Calculated properties

According to rSCAN, B2PN (P-4m2) has an excess enthalpy over a mechanical mixture of F-43m BP and F-43m BN of 570.2 meV per atom.